First-principles data

o'-P2O5 in Pnma, scheme: MBD-FI, parts: layers
functional: HSE06 without dispersion (on r²SCAN+rVV10's structures)
E_exf (HSE06, no dispersion): 15.7 meV Å⁻²

B5Bi3O12 in Pnma, orthorhombic, scheme: MBD-FI, parts: layers
functional: HSE06 without dispersion (on r²SCAN+rVV10's structures)
E_exf (HSE06, no dispersion): 32.1 meV Å⁻²

HLiO3PTl in C2, monoclinic, scheme: MBD-FI, parts: layers
functional: HSE06 without dispersion (on r²SCAN+rVV10's structures)
E_exf (HSE06, no dispersion): -1.4 meV Å⁻²

ordered BiTe0.5S2.5 in P21/m, monoclinic, scheme: MBD-FI, parts: layers
functional: HSE06 without dispersion (on r²SCAN+rVV10's structures)
E_exf (HSE06, no dispersion): 11.6 meV Å⁻²